amorphous Ga-Zn-O with Ga:Zn = 1:2, O atom (of those within 4 Å) whose 1s level changes most at interstitial H (charge -1) | HSE06 on r2SCAN geometries (remark: such values missed their lab check; a learned potential made the glass; some sites include a lasting rearrangement of the glass; most sites probably have a lower form) | size of the quadrupole coupling C_Q of ¹⁷O (mean over 29 sites) 4.17 MHz | size of the quadrupole coupling C_Q of ¹⁷O (lowest of 29 sites) 1.43 MHz | size of the quadrupole coupling C_Q of ¹⁷O (highest of 29 sites) 6.52 MHz | scatter (1σ) of the size of the quadrupole coupling C_Q of ¹⁷O (over 29 sites) 1.57 MHz | size of the quadrupole coupling C_Q of ¹⁷O (mean over the 6 sites where it's bonded to 2 Ga and 1 Zn) 5.45 MHz | size of the quadrupole coupling C_Q of ¹⁷O (mean over the 8 sites where it's bonded to 1 Ga and 2 Zn) 5.41 MHz
non-crystalline In–Ga–Zn oxide with [In]:[Ga]:[Zn] = 3:1:1, O atom (of those within 4 Å) whose 1s level changes most at an O vacancy holding one H (charge +1) | LAK on r2SCAN geometries (remark: such values missed their lab check; a learned potential made the glass; some sites include a lasting rearrangement of the glass) | size of the quadrupole coupling C_Q of ¹⁷O (mean over the 4 sites where it's bonded to 3 In and 1 Ga) 2.00 MHz
non-crystalline In–Ga–Zn oxide with [In]:[Ga]:[Zn] = 1:4:1, hydroxyl's O at interstitial H (charge +1) | DFT (r2SCAN) (remark: such values missed their lab check; a learned potential made the glass; some sites include a lasting rearrangement of the glass) | size of the quadrupole coupling C_Q of ¹⁷O (mean over the 6 sites where it's bonded to 1 In and 1 Ga) 6.99 MHz | size of the quadrupole coupling C_Q of ¹⁷O (mean over the 3 sites where it's bonded to 1 In and 2 Ga) 3.83 MHz | size of the quadrupole coupling C_Q of ¹⁷O (mean over the 4 sites where it's bonded to 1 In, 1 Ga and 1 Zn) 5.26 MHz
amorphous Ga-Zn-O with Ga:Zn = 5:1, O atom (of those within 4 Å) whose 1s level changes most at interstitial H (charge -1) | HSE06 on r2SCAN geometries (remark: such values missed their lab check; a learned potential made the glass; some sites include a lasting rearrangement of the glass; most sites probably have a lower form) | size of the quadrupole coupling C_Q of ¹⁷O (mean over the 4 sites where it's bonded to 3 Ga and 1 Zn) 3.51 MHz
amorphous In-Ga-O with In:Ga = 1:1, O atom (of those within 4 Å) whose 1s level changes most at an O vacancy holding one H (charge +1) | DFT (r2SCAN) (remark: such values missed their lab check; a learned potential made the glass; some sites aren't minima in HSE06; some sites include a lasting rearrangement of the glass) | size of the quadrupole coupling C_Q of ¹⁷O (mean over 24 sites) 4.03 MHz | size of the quadrupole coupling C_Q of ¹⁷O (lowest of 24 sites) 1.04 MHz | size of the quadrupole coupling C_Q of ¹⁷O (highest of 24 sites) 6.69 MHz | scatter (1σ) of the size of the quadrupole coupling C_Q of ¹⁷O (over 24 sites) 1.66 MHz | size of the quadrupole coupling C_Q of ¹⁷O (mean over the 4 sites where it's bonded to 3 Ga) 5.49 MHz | size of the quadrupole coupling C_Q of ¹⁷O (mean over the 5 sites where it's bonded to 2 In and 1 Ga) 5.78 MHz
non-crystalline In–Ga–Zn oxide with [In]:[Ga]:[Zn] = 5:1:6, hydroxyl's O at interstitial H (charge +1) | DFT (r2SCAN) (remark: such values missed their lab check; a learned potential made the glass; some sites aren't minima in HSE06; some sites include a lasting rearrangement of the glass) | size of the quadrupole coupling C_Q of ¹⁷O (mean over the 8 sites where it's bonded to 1 In and 2 Zn) 4.91 MHz
amorphous Ga-Zn-O with Ga:Zn = 1:5, O atom (of those within 4 Å) whose 1s level changes most at an O vacancy holding one H (charge +1) | DFT (r2SCAN) (remark: such values missed their lab check; a learned potential made the glass; some sites include a lasting rearrangement of the glass) | size of the quadrupole coupling C_Q of ¹⁷O (mean over 22 sites) 3.93 MHz | size of the quadrupole coupling C_Q of ¹⁷O (lowest of 22 sites) 1.68 MHz | size of the quadrupole coupling C_Q of ¹⁷O (highest of 22 sites) 6.14 MHz | scatter (1σ) of the size of the quadrupole coupling C_Q of ¹⁷O (over 22 sites) 1.26 MHz | size of the quadrupole coupling C_Q of ¹⁷O (mean over the 7 sites where it's bonded to 1 Ga and 2 Zn) 5.08 MHz | size of the quadrupole coupling C_Q of ¹⁷O (mean over the 7 sites where it's bonded to 1 Ga and 3 Zn) 2.85 MHz
non-crystalline In–Ga–Zn oxide with [In]:[Ga]:[Zn] = 1:3:2, O atom (of those within 4 Å) whose 1s level changes most at an O vacancy holding one H (charge +1) | DFT (r2SCAN) (remark: such values missed their lab check; a learned potential made the glass; some sites include a lasting rearrangement of the glass) | size of the quadrupole coupling C_Q of ¹⁷O (mean over the 3 sites where it's bonded to 1 In and 2 Ga) 5.11 MHz | size of the quadrupole coupling C_Q of ¹⁷O (mean over the 3 sites where it's bonded to 1 In, 2 Ga and 1 Zn) 3.15 MHz
non-crystalline In–Ga–Zn oxide with [In]:[Ga]:[Zn] = 4:1:1, O atom (of those within 4 Å) whose 1s level changes most at interstitial H (charge -1) | HSE06 on r2SCAN geometries (remark: such values missed their lab check; a learned potential made the glass; some sites aren't minima in HSE06; some sites include a lasting rearrangement of the glass; most sites probably have a lower form) | size of the quadrupole coupling C_Q of ¹⁷O (mean over the 4 sites where it's bonded to 2 In and 1 Zn) 3.84 MHz | size of the quadrupole coupling C_Q of ¹⁷O (mean over the 3 sites where it's bonded to 3 In) 5.62 MHz | size of the quadrupole coupling C_Q of ¹⁷O (mean over the 4 sites where it's bonded to 4 In) 2.59 MHz | size of the quadrupole coupling C_Q of ¹⁷O (mean over the 3 sites where it's bonded to 1 In and 2 Ga) 5.91 MHz
a-InGaZnO$_4$ obtained at a quenching rate of 3 K ps⁻¹, O atom (of those within 4 Å) whose 1s level changes most at an O vacancy holding one H (charge -1; with two electrons trapped on metals) | HSE06 on r2SCAN geometries (remark: such values missed their lab check; a learned potential made the glass; some sites may ionize in a larger cell; some sites include a lasting rearrangement of the glass; most sites are probably less stable than at charge +1) | size of the quadrupole coupling C_Q of ¹⁷O (mean over 29 sites) 4.14 MHz | size of the quadrupole coupling C_Q of ¹⁷O (lowest of 29 sites) 1.92 MHz | size of the quadrupole coupling C_Q of ¹⁷O (highest of 29 sites) 6.47 MHz | scatter (1σ) of the size of the quadrupole coupling C_Q of ¹⁷O (over 29 sites) 1.36 MHz | size of the quadrupole coupling C_Q of ¹⁷O (mean over the 3 sites where it's bonded to 2 Ga and 1 Zn) 4.20 MHz | size of the quadrupole coupling C_Q of ¹⁷O (mean over the 3 sites where it's bonded to 1 Ga and 2 Zn) 5.39 MHz
non-crystalline In–Ga–Zn oxide with [In]:[Ga]:[Zn] = 1:2:1, O atom (of those within 4 Å) whose 1s level changes most at interstitial H (charge -1) | HSE06 on r2SCAN geometries (remark: such values missed their lab check; a learned potential made the glass; most sites include a lasting rearrangement of the glass; most sites probably have a lower form) | size of the quadrupole coupling C_Q of ¹⁷O (mean over the 4 sites where it's bonded to 1 In, 2 Ga and 1 Zn) 2.96 MHz | size of the quadrupole coupling C_Q of ¹⁷O (mean over the 3 sites where it's bonded to 1 In, 1 Ga and 1 Zn) 5.10 MHz
amorphous In-Zn oxide (In:Zn = 1:3), hydroxyl's O at interstitial H (charge +1) | DFT (r2SCAN) (remark: such values missed their lab check; a learned potential made the glass; some sites include a lasting rearrangement of the glass) | size of the quadrupole coupling C_Q of ¹⁷O (mean over 31 sites) 4.67 MHz | size of the quadrupole coupling C_Q of ¹⁷O (lowest of 31 sites) 2.22 MHz | size of the quadrupole coupling C_Q of ¹⁷O (highest of 31 sites) 6.65 MHz | scatter (1σ) of the size of the quadrupole coupling C_Q of ¹⁷O (over 31 sites) 1.13 MHz | size of the quadrupole coupling C_Q of ¹⁷O (mean over the 6 sites where it's bonded to 2 In and 1 Zn) 4.12 MHz | size of the quadrupole coupling C_Q of ¹⁷O (mean over the 4 sites where it's bonded to 1 In and 1 Zn) 4.66 MHz
amorphous In-Ga-Zn oxide (In:Ga:Zn = 2:2:1), hydroxyl's O at interstitial H (charge +1) | LAK on r2SCAN geometries (remark: such values missed their lab check; a learned potential made the glass; some sites include a lasting rearrangement of the glass) | size of the quadrupole coupling C_Q of ¹⁷O (mean over 33 sites) 5.63 MHz | size of the quadrupole coupling C_Q of ¹⁷O (lowest of 33 sites) 2.82 MHz | size of the quadrupole coupling C_Q of ¹⁷O (highest of 33 sites) 7.25 MHz | scatter (1σ) of the size of the quadrupole coupling C_Q of ¹⁷O (over 33 sites) 0.91 MHz
amorphous In-Ga-Zn oxide (In:Ga:Zn = 1:1:2), O atom (of those within 4 Å) whose 1s level changes most at an O vacancy (charge 0) | DFT (r2SCAN) (remark: such values missed their lab check; a learned potential made the glass; some sites may ionize in a larger cell; some sites aren't minima in HSE06; some sites include a lasting rearrangement of the glass) | size of the quadrupole coupling C_Q of ¹⁷O (mean over 32 sites) 3.18 MHz | size of the quadrupole coupling C_Q of ¹⁷O (lowest of 32 sites) 0.90 MHz | size of the quadrupole coupling C_Q of ¹⁷O (highest of 32 sites) 5.65 MHz | scatter (1σ) of the size of the quadrupole coupling C_Q of ¹⁷O (over 32 sites) 1.30 MHz | size of the quadrupole coupling C_Q of ¹⁷O (mean over the 4 sites where it's bonded to 2 Ga and 1 Zn) 4.98 MHz | size of the quadrupole coupling C_Q of ¹⁷O (mean over the 3 sites where it's bonded to 1 Ga and 3 Zn) 2.33 MHz
non-crystalline In–Ga–Zn oxide with [In]:[Ga]:[Zn] = 10:1:1, O atom (of those within 4 Å) whose 1s level changes most at an O vacancy (charge +2) | HSE06 on r2SCAN geometries (remark: such values missed their lab check; a learned potential made the glass; some sites aren't minima in HSE06; some sites include a lasting rearrangement of the glass) | size of the quadrupole coupling C_Q of ¹⁷O (mean over 33 sites) 3.46 MHz | size of the quadrupole coupling C_Q of ¹⁷O (lowest of 33 sites) 0.65 MHz | size of the quadrupole coupling C_Q of ¹⁷O (highest of 33 sites) 6.62 MHz | scatter (1σ) of the size of the quadrupole coupling C_Q of ¹⁷O (over 33 sites) 1.48 MHz | size of the quadrupole coupling C_Q of ¹⁷O (mean over the 3 sites where it's bonded to 2 In, 1 Ga and 1 Zn) 3.27 MHz | size of the quadrupole coupling C_Q of ¹⁷O (mean over the 6 sites where it's bonded to 3 In) 4.70 MHz
non-crystalline In–Ga–Zn oxide with [In]:[Ga]:[Zn] = 2:1:1, O atom (of those within 4 Å) whose 1s level changes most at an O vacancy (charge 0) | LAK on r2SCAN geometries (remark: such values missed their lab check; a learned potential made the glass; some sites may ionize in a larger cell; some sites include a lasting rearrangement of the glass) | size of the quadrupole coupling C_Q of ¹⁷O (mean over 33 sites) 3.01 MHz | size of the quadrupole coupling C_Q of ¹⁷O (lowest of 33 sites) 1.63 MHz | size of the quadrupole coupling C_Q of ¹⁷O (highest of 33 sites) 5.51 MHz | scatter (1σ) of the size of the quadrupole coupling C_Q of ¹⁷O (over 33 sites) 1.09 MHz | size of the quadrupole coupling C_Q of ¹⁷O (mean over the 6 sites where it's bonded to 2 In, 1 Ga and 1 Zn) 2.74 MHz
non-crystalline In–Ga–Zn oxide with [In]:[Ga]:[Zn] = 1:1:4, hydroxyl's O at interstitial H (charge +1) | HSE06 on r2SCAN geometries (remark: such values missed their lab check; a learned potential made the glass; most sites include a lasting rearrangement of the glass) | size of the quadrupole coupling C_Q of ¹⁷O (mean over the 5 sites where it's bonded to 3 Zn) 5.37 MHz